Crystal	Case	Theory	Remark	Result
bare W(110)	reaction CoCp(CO)2 → Co(C5H5)(CO)* + CO* (dissociative adsorption), 1.13 nm² cell	r2SCAN+rVV10	this method missed its lab check on barriers; no saddle was found; the barrier from the intact adsorbed state is unknown	activation barrier (from the start of the path) 0.00 eV
H-terminated Si(110) except at the reaction site	reaction CH3* + H* → CH4(g) (recombinative desorption) at two top atoms that surface each other across a trough (Ge-CH3 and Ge-H), surface supercell of 1.25 nm²	r2SCAN+rVV10	this method missed its lab check on barriers; a state with two lone dangling bonds may have a lower, spin-polarized form	activation barrier (from the start of the path) 2.40 eV; reverse barrier (from the adsorbed products) 1.18 eV
amorphous WO₃ with an OH density of 4.1 nm⁻², as a model of native W oxide	reaction Mo(CO)6 → Mo(CO)5* + CO, supercell area of 1.46 nm²	rev-vdW-DF2//r2SCAN+rVV10	r2SCAN+rVV10 missed its lab check on barriers; an approximate top, which may be no true saddle; one patch of a glass that a learned potential made	activation barrier (from the adsorbed state) 1.23 eV; transition-state energy (relative to the separated reactants) 0.76 eV
amorphous SiO₂ with 4.1 OH per 100 Å² of surface	reaction O-H* + B2H6 → O-BH2* + BH3* + H2 (with further changes of bonds), supercell area of 1.45 nm²	HSE06-D3(BJ)//r2SCAN+rVV10	r2SCAN+rVV10 missed its lab check on barriers; one patch of a glass that a learned potential made; other bonds change too; the slab has a lower form	activation barrier (from the adsorbed state) 0.95 eV; transition-state energy (relative to the separated reactants) 0.51 eV
AlN(0001) with 75% of the surface Al atoms bearing NH₂ and 25% bearing NH₃	reaction N-H* + Hf(MeCp)2Me(OMe) → N-Hf(MeCp)2(OMe)* + CH4 (Hf(MeCp)2Me(OMe) = methoxo(methyl)bis(methylcyclopentadienyl)hafnium), supercell area of 1.00 nm²	HSE06-D3(BJ)//r2SCAN+rVV10	r2SCAN+rVV10 missed its lab check on barriers; an approximate top, which may be no true saddle; the polar slab has an unscreened field; the saddle may be that of another motion	activation barrier (from the adsorbed state) 2.29 eV; transition-state energy (relative to the separated reactants) 1.38 eV
(001)-(2×1) surface of Si₀.₂₅Ge₀.₇₅ strained to silicon (−3.0%), hydrogen-terminated away from the reaction site	reaction Cl* + H* → HCl(g) (recombinative desorption) at the two atoms of one dimer (Si-Cl and Si-H), surface supercell of 2.36 nm²	r2SCAN+rVV10	this method missed its lab check on barriers; no saddle was found; one random arrangement of the alloy	activation barrier 3.03 eV
chlorine-passivated silicon (001) 2×1 surface having SB steps with rebonded edge atoms	reaction SiH3(g) + Cl* → SiH3Cl(g) (abstraction by a radical) at a surface Si atom that is rebonded to a step, surface supercell of 4.73 nm²	HSE06-D3(BJ)//r2SCAN+rVV10	r2SCAN+rVV10 missed its lab check on barriers; a barrierless path may exist; an electron probably moves on adsorption; its electronic state is in doubt; the surface has already gained unpaired spins	activation barrier (from the adsorbed state) 0.20 eV
non-crystalline Si₂N₂O	reaction Si-N + H2O → Si-OH + H-N of one molecule with one Si-N bond, one representative 1.75 Å bond, attacked Si coordinated by 1 O and 3 N, leaving N by 3 Si at 87° and 134° to that bond	r2SCAN on r2SCAN+rVV10 geometries	barely checked against measurements; a learned potential made the glass; other bonds change too; probably about 0.2 eV too low, to judge by coupled cluster on molecules; includes the molecule's move from another atom, where it may react more easily; the attacked bond doesn't fully break	activation barrier (from the molecule's lowest state beside the bond) 2.36 eV
unrelaxed (coherent) Si₀.₇₅Ge₀.₂₅(001)-(2×1) layer with the in-plane lattice of Si, −1.0% strain, Cl-terminated surface	reaction SiH4(g) + Cl* → H* + SiH3Cl(g) (exchange with a surface group; the two bonds swap partners) at a surface Si atom, surface supercell of 2.36 nm²	ωB97M-V//r2SCAN+rVV10	not checked against measurements; one random arrangement of the alloy	activation barrier (from the adsorbed state) 1.63 eV; transition-state energy (relative to the separated reactants) 1.48 eV; reverse barrier (from the adsorbed products) 1.61 eV
fluorinated β-Ga2O3(010), with 11.6 F per nm²	ligand transfer F* + Al(CH3)3 → CH3* + AlF(CH3)2, which hands CH3 to a top Ga atom (originally bonded to 3 F and 2 O), 1.37 nm² cell	r2SCAN+rVV10	this method missed its lab check on barriers; a ligand has nearly transferred in the adsorbed state; the saddle may be that of another motion; the surface is metastable, as it has a lower form	activation barrier (from the adsorbed state) 0.21 eV
clean Mo(110)	reaction C4H9S* → C4H9* + S* at a full inhibitor layer of butanethiol (bound by BuSH → C4H9S* + ½ H2; 5.9 per nm²), supercell area of 1.54 nm²	optB88-vdW//r2SCAN+rVV10	r2SCAN+rVV10 missed its lab check on layers' densities and losses; a structure isn't fully relaxed	activation barrier 0.78 eV
H-covered InN(0001)-2×2 with N adatoms	reaction H* + H* → H2(g) (recombinative desorption) at an adatom and the nearest rest atom (N-H and In-H), 1.30 nm² cell	rev-vdW-DF2//r2SCAN+rVV10	r2SCAN+rVV10 missed its lab check on barriers	activation barrier 2.53 eV; reverse barrier (from the adsorbed products) 0.30 eV
clean Cu(111)	reaction C4H10O3P* → C4H9* + HO3P* at a full inhibitor layer of butylphosphonic acid (bound by BuPO3H2 → PC4H10O3* + ½ H2; 5.4 per nm²), supercell area of 1.48 nm²	optB88-vdW//r2SCAN+rVV10	r2SCAN+rVV10 missed its lab check on layers' densities and losses; a higher saddle may lie on the way; a surface atom is also pulled from its site; other bonds change too	activation barrier 2.66 eV
fluorinated (1̄11)-oriented slab of monoclinic ZrO₂ with 18.0 × 10¹⁴ fluorine atoms per cm²	ligand transfer F* + Hhfac → hfac* + HF, which hands hfac to a top Zr atom (originally bonded to 5 F and 3 O), cell area 1.33 nm²	ωB97M-V//r2SCAN+rVV10	r2SCAN+rVV10 missed its lab check on barriers; a lower path may exist; the starting site has a lower form; the surface is metastable, as it has a lower form	activation barrier (from the adsorbed state) 1.12 eV; transition-state energy (relative to the separated reactants) 0.36 eV; reverse barrier (from the adsorbed products) 0.07 eV
bare GaN(112̄0)	reaction Zn (adatom) + Ga (top layer) → Zn (top layer) + Ga (adatom) (an adatom's exchange into the top layer), surface supercell of 1.14 nm²	r2SCAN+rVV10	not checked against measurements	activation barrier 1.84 eV; reverse barrier 1.47 eV
a-MoO₃ surface (4.1 OH nm⁻²) representing the native oxide of molybdenum	reaction O-H* + HfCp2Cl2 → O-Hf(C5H5)Cl2* + CpH (HfCp2Cl2 = dichlorobis(cyclopentadienyl)hafnium), supercell area of 1.46 nm²	optB88-vdW//r2SCAN+rVV10	r2SCAN+rVV10 missed its lab check on barriers; from a constrained structure, not a true saddle; one patch of a glass that a learned potential made	activation barrier (from the adsorbed state) 0.99 eV; transition-state energy (relative to the separated reactants) -0.18 eV